According to DFT-r2SCAN, the Mössbauer signal from 193Ir nuclei in Li$_{2}$Sc$_{2}$IrPdSn$_{2}$ in P$\bar{4}$m2, #115 has a quadrupole splitting (Ir) of 0.32 mm/s, a field gradient Vzz (Ir) of 2.06 ×10²¹ V/m² and a field gradient's asymmetry (Ir) of 0.00.

At the DFT-r2SCAN level, the Mössbauer signal from 197Au nuclei in YScAu$_{2}$ in P4/mmm, #123 shows a quadrupole splitting (Au) of -0.84 mm/s, a field gradient Vzz (Au) of -7.91 ×10²¹ V/m² and a field gradient's asymmetry (Au) of 0.00.

According to DFT-r2SCAN, the Mössbauer signal from 193Ir nuclei in Ir$_{2}$CoGa in P4/mmm, #123 has a quadrupole splitting (Ir) of -0.10 mm/s, a field gradient Vzz (Ir) of -0.64 ×10²¹ V/m² and a field gradient's asymmetry (Ir) of 0.00.

At the r2SCAN+rVV10 level, the Mössbauer signal from 197Au nuclei in Ba$_{12}$Pd$_{5}$Au in C2/m, #12 shows a quadrupole splitting (Au) of -0.27 mm/s, a field gradient Vzz (Au) of -2.58 ×10²¹ V/m² and a field gradient's asymmetry (Au) of 0.02.

At the DFT-r2SCAN level, the Mössbauer signal from 193Ir nuclei in VIr$_{4}$Ga$_{3}$ in I4/mmm, #139 shows a quadrupole splitting (Ir) of 2.32 mm/s, a field gradient Vzz (Ir) of 14.3 ×10²¹ V/m² and a field gradient's asymmetry (Ir) of 0.56.

According to DFT-r2SCAN, the Mössbauer signal from 193Ir nuclei in Ba$_{3}$YIrO$_{6}$ in R$\bar{3}$c, #167 has a quadrupole splitting (Ir) of 0.61 mm/s, a field gradient Vzz (Ir) of 3.94 ×10²¹ V/m² and a field gradient's asymmetry (Ir) of 0.00.

According to DFT-r2SCAN, the 193Ir Mössbauer spectrum of LaRhIrGe2 in P4/nmm has a quadrupole splitting (Ir) of -0.61 mm/s, a field gradient Vzz (Ir) of -3.98 ×10²¹ V/m² and a field gradient's asymmetry (Ir) of 0.00.

According to DFT-r2SCAN, the Mössbauer signal from 197Au nuclei in SrAuF$_{6}$ in P$\bar{1}$, #2 has a quadrupole splitting (Au) of -2.38 mm/s, a field gradient Vzz (Au) of -22.4 ×10²¹ V/m² and a field gradient's asymmetry (Au) of 0.19.

According to DFT-r2SCAN, the 193Ir Mössbauer spectrum of HfIrZn in Cmcm has a quadrupole splitting (Ir) of -0.24 mm/s, a field gradient Vzz (Ir) of -1.48 ×10²¹ V/m² and a field gradient's asymmetry (Ir) of 0.48.

According to DFT-r2SCAN, the Mössbauer signal from 197Au nuclei in Sc$_{5}$Ir$_{4}$Au in P4/mmm, #123 has a quadrupole splitting (Au) of 0.69 mm/s, a field gradient Vzz (Au) of 6.50 ×10²¹ V/m² and a field gradient's asymmetry (Au) of 0.00.

At the DFT-r2SCAN level, the 193Ir Mössbauer spectrum of ZrIrGe2 in Immm shows a quadrupole splitting (Ir) of 0.89 mm/s, a field gradient Vzz (Ir) of 5.18 ×10²¹ V/m² and a field gradient's asymmetry (Ir) of 0.85.

According to DFT-r2SCAN, the Mössbauer signal from 193Ir nuclei in Ti$_{2}$IrPdAl$_{2}$ in P$\bar{6}$m2, #187 has a quadrupole splitting (Ir) of 3.61 mm/s, a field gradient Vzz (Ir) of 23.4 ×10²¹ V/m² and a field gradient's asymmetry (Ir) of 0.00.

At the DFT-r2SCAN level, the Mössbauer signal from 193Ir nuclei in La$_{2}$IrPd$_{3}$Sb$_{4}$ in P$\bar{4}$m2, #115 shows a quadrupole splitting (Ir) of -1.70 mm/s, a field gradient Vzz (Ir) of -11.0 ×10²¹ V/m² and a field gradient's asymmetry (Ir) of 0.00.

According to DFT-r2SCAN, the Mössbauer signal from 197Au nuclei in LaAuSi$_{2}$ in Cmcm, #63 has a quadrupole splitting (Au) of -0.33 mm/s, a field gradient Vzz (Au) of -3.02 ×10²¹ V/m² and a field gradient's asymmetry (Au) of 0.52.

According to DFT-r2SCAN, the Mössbauer signal from 197Au nuclei in Ca$_{2}$AuGe in P2$_{1}$/m, #11 has a quadrupole splitting (Au) of 4.61 mm/s, a field gradient Vzz (Au) of 39.2 ×10²¹ V/m² and a field gradient's asymmetry (Au) of 0.83.

According to DFT-r2SCAN, the 193Ir Mössbauer spectrum of MnRh14Ir in P4/mmm has a quadrupole splitting (Ir) of 0.21 mm/s, a field gradient Vzz (Ir) of 1.39 ×10²¹ V/m² and a field gradient's asymmetry (Ir) of 0.00.

According to DFT-r2SCAN, the Mössbauer signal from 197Au nuclei in WPt$_{6}$Au in P4/mmm, #123 has a quadrupole splitting (Au) of 0.83 mm/s, a field gradient Vzz (Au) of 7.78 ×10²¹ V/m² and a field gradient's asymmetry (Au) of 0.00.

At the DFT-r2SCAN level, the 197Au Mössbauer spectrum of Ag4AuZn8 in Pmm2 shows a quadrupole splitting (Au) of -1.46 mm/s, a field gradient Vzz (Au) of -13.5 ×10²¹ V/m² and a field gradient's asymmetry (Au) of 0.33.

According to DFT-r2SCAN, the Mössbauer signal from 193Ir nuclei in BaIr$_{2}$Al$_{3}$ in Cmcm, #63 has a quadrupole splitting (Ir) of -4.98 mm/s, a field gradient Vzz (Ir) of -32.3 ×10²¹ V/m² and a field gradient's asymmetry (Ir) of 0.02.

According to DFT-r2SCAN, the Mössbauer signal from 197Au nuclei in CeAuSiH in P$\bar{3}$m1, #164 has a quadrupole splitting (Au) of 3.47 mm/s, a field gradient Vzz (Au) of 32.7 ×10²¹ V/m² and a field gradient's asymmetry (Au) of 0.01.

According to DFT-r2SCAN, the Mössbauer signal from 193Ir nuclei in TiIrO$_{4}$ in Cmmm, #65 has a quadrupole splitting (Ir) of -3.54 mm/s, a field gradient Vzz (Ir) of -21.9 ×10²¹ V/m² and a field gradient's asymmetry (Ir) of 0.54.

According to DFT-r2SCAN, the Mössbauer signal from 193Ir nuclei in SrIr$_{2}$Zn$_{2}$ in I4/mmm, #139 has a quadrupole splitting (Ir) of 1.59 mm/s, a field gradient Vzz (Ir) of 10.3 ×10²¹ V/m² and a field gradient's asymmetry (Ir) of 0.00.

At the DFT-r2SCAN level, the Mössbauer signal from 193Ir nuclei in La$_{3}$NiIr in C2/m, #12 shows a quadrupole splitting (Ir) of -2.86 mm/s, a field gradient Vzz (Ir) of -17.9 ×10²¹ V/m² and a field gradient's asymmetry (Ir) of 0.48.

At the DFT-r2SCAN level, the Mössbauer signal from 193Ir nuclei in Y$_{2}$FeRh$_{2}$Ir$_{2}$B$_{4}$ in Fmmm, #69 shows a quadrupole splitting (Ir) of 4.28 mm/s, a field gradient Vzz (Ir) of 25.7 ×10²¹ V/m² and a field gradient's asymmetry (Ir) of 0.71.